Calculated properties

Compound & System & Method & Remark & Result \\
\hline
amorphous Al2O3 with 7.2 OH/nm² & reaction O-[C3H9Si]* + MoO2Cl2 → O-MoOCl2(O[C3H9Si])* at a full inhibitor layer of (dimethylamino)trimethylsilane (bound by SiMe3(NMe2) + H* → SiC3H9* + C2H7N; 2.7 per nm²), less one molecule per cell,, 1.11 nm² cell, gas at 10 Pa & transition-state theory on HSE06-D3(BJ)//r²SCAN+rVV10 & not checked against measurements; from a constrained structure, not a true saddle; one patch of a glass that a learned potential made; the slab has a lower form; with estimated vibrations & common logarithm of the forward reaction rate coefficient (per second, from the adsorbed state) at 400 °C -0.1 \\
reaction Co(iPr-amd)* + H* → Co* + HiPr-amd* on Co(0001) & HiPr-amd: N,N'-diisopropylacetamidine, iPr-amd: N,N'-diisopropylacetamidinate & rev-vdW-DF2 & this method missed its lab check; the saddle is only one stage's, and another may be higher; DFT didn't follow the whole path & activation energy E_a (reference: reactants adsorbed separately) 1.57 eV \\
oxygen vacancy with 2 incorporated fluorine atoms near the interface of amorphous HfO2 on amorphous In2O3 & 0.0 Å into the amorphous HfO2 from interface 1 & r²SCAN & one site in one model; a lower structure may be missing; includes a wider rearrangement of the stack; not checked against measurements & BE (positive if bound) vs. 2 separate interstitial F 5.1 Å into a-HfO2, E_F set at the a-In2O3 VBM 3.66 eV; F binding energy, positive when bound, referenced to 2 separate F_i 5.1 Å into a-HfO2, E_F at mid-gap of a-In2O3 3.66 eV; E_bind (>0 if bound) with respect to 2 separate F_i at 5.1 Å inside a-HfO2, E_F at the a-In2O3 conduction-band minimum 3.66 eV \\
Hf in place of one Al atom in the top plane of the Al/Ir-terminated IrAl(110) surface & - & r²SCAN+rVV10 on rescaled rev-vdW-DF2 geometries & the same calculation in rev-vdW-DF2 missed its lab check on pure metals & energy to replace one aluminum atom with hafnium using the elemental solids as reservoirs -0.44 eV; impurity segregation energy, E(this site) − E(same site type 4.4 Å deep) -0.81 eV \\
adsorbate-free wurtzite-type ZnO(10-10) & Cl atom (bonded to 3 Zn of the surface) of the adsorbed product of the step MoO2Cl* → MoO2* + Cl* (earlier: MoO2Cl2 dissociates at its bond to Cl), coverage 0.75 per nm² & HSE06 ΔSCF on r²SCAN+rVV10 geometries & not checked against measurements; the product may have lower forms & Cl 2p3/2 binding energy minus that of Cl bonded to Mo in gaseous MoO2Cl2 -2.12 eV \\
single W atom on freestanding pristine monolayer InSe & - & r²SCAN+rVV10 & not checked against measurements & through-plane migration barrier across the sheet from the deepest site 2.54 eV \\
freestanding (100)-oriented tetragonal ZrO2 (P42/nmc) thin film with a thickness of 8 cation layers & indexed on a 3.6 × 3.6 × 5.2 Å cell, with 1 HCl taken up on each face per 37 Å² cell & r²SCAN+rVV10 & not checked against measurements; sensitive to the arrangement of H; the k-mesh can miss a band edge & average ionization potential of the two surfaces 8.04 eV; E_vac − E_CBM averaged over both faces 3.58 eV; calculated E_gap (counting any surface states) 4.45 eV \\
aqueous-phase [VF3(H2O)3]− & octahedral, quartet & ωB97M-V/SMD//B3LYP-D4 with no outer waters & - & lowest Wiberg index of any vanadium–fluorine bond 0.30; max. WBI(V–F) 0.33; WBI_min(V–OH2) 0.18; highest WBI among the V–H2O bonds 0.20 \\
reaction SiF2I2* → SiF2I* + I* on Ru/Si-terminated CsCl-type RuSi(110) & - & r²SCAN+rVV10//rev-vdW-DF2 & the same calculation in rev-vdW-DF2 missed its lab check; an adsorbed state has a lower form, perhaps behind a barrier; it probably has a faster way to split & activation energy (E_a) relative to the adsorbed reactant state 0.45 eV \\
amorphous ternary oxide containing gallium and zinc in a mole ratio of 1 to 1 & O vacancy holding one H (charge 0; as H on metal; the missing O was bonded to 2 Ga and 1 Zn; nearest metals Ga at 1.6 Å, Ga at 2.0 Å, Zn at 2.2 Å, Ga at 3.3 Å and Ga at 3.5 Å) & HSE & not checked against measurements; a learned potential made the glass; it may ionize in a larger cell & E(q) − [E(q+1) + E(q−1)]/2 (positive means charge state q is never stable) 0.92 eV \\
an O vacancy holding one H in amorphous In-Ga-Zn oxide (In:Ga:Zn = 2:1:3) & Fermi level at the conduction band minimum, against ½O2 and ½H2 & r²SCAN & a learned potential made the glass; not checked against measurements; some of its traps are shallow in r2SCAN, and may ionise in a larger cell & σ of the defect formation energy E^f over all sampled sites for q = -1 0.56 eV \\
hydroxylated (111)-oriented MgO slab with 13.1 bridged OH groups per nm² & S atom (in CH3O3S; bonded to 3 O and C) of the adsorbed product of the step OH* + MeSO3H → O3SMe* + H2O, coverage 1.09 per nm² & HSE06 ΔSCF on r²SCAN+rVV10 geometries & not checked against measurements; the product may have lower forms & S 2p3/2 BE shift relative to S coordinated to 3 O and one C in methanesulfonic acid (MSA) vapor -3.24 eV \\
clean (0001) surface of ruthenium & Ti atom (bonded to 4 Cl, and to Ru of the surface) of intact adsorbed TiCl4, coverage 0.99 per nm² & r²SCAN ΔSCF on r²SCAN+rVV10 geometries & not checked against measurements; less sure for a transition metal in a compound & Ti 2p3/2 CLS relative to Ti coordinated to 4 Cl in an isolated TiCl4 molecule, with the pre-adsorption surface work function added -5.30 eV; Ti 2p3/2 binding-energy shift excluding final-state relaxation, with the pre-adsorption surface work function added (reference: Ti bonded to 4 Cl in gas-phase TiCl4) -1.76 eV; screening contribution ΔE_scr to the Ti 2p3/2 XPS shift from Ti with 4 Cl nearest neighbours in TiCl4 vapour, after adding the surface's pre-adsorption work function -3.54 eV \\
α-cristobalite SiO2(101) with a surface F concentration of 4.9 × 10¹⁴ atoms/cm² & etch step (*O)3SiF + COF2(g) → (*O)2SiF2 + *OCOF (COF2 breaking the Si-O back bond), 1.63 nm² cell & r²SCAN+rVV10 & charges from the smooth valence density & Bader effective charge of the reacting Si atom at the reaction's saddle point 3.27 e; Bader effective charge of the reacting O atom at the reaction's saddle point -1.41 e; Bader effective charge of the reacting C atom at the reaction's saddle point 2.25 e; Bader effective charge of the reacting F atom at the reaction's saddle point -0.67 e \\
gas-phase dissociative ionization e⁻ + TeMe(SH) → TeMe⁺ + SH + 2 e⁻ & - & PBE0-D3(BJ)//ωB97X-D3(BJ) & not checked against measurements & 0 K thermochemical threshold energy 10.57 eV \\
O3 adsorbed on Ge(100)-(2×1), with one H on each dimer atom & coverage 0.78 per nm², intact & r²SCAN+rVV10 & at best metastable, as a reacted form is lower in r2SCAN+rVV10; a bond of the surface opens & shortest bond from adsorbate O to surface Ge 1.84 angstrom; largest Δr(O–O) upon adsorption 0.212 angstrom \\